| compound | symmetry | method | result |
|---|---|---|---|
| Pd2LiBi | Pm-3m | PBE | calculated band gap 0.0 eV |
| RhCo | Pm-3m | LDA | magnetic moment 1.2 μB per atom |
| Fe3NiB4 | Pmn2_1 | PBEsol | magnetic moment 0.3 μB per atom |
| WMoGe2Si2 | Cm | PBE | density of states within about 0.4 eV of the Fermi level 0.205 states/eV per atom |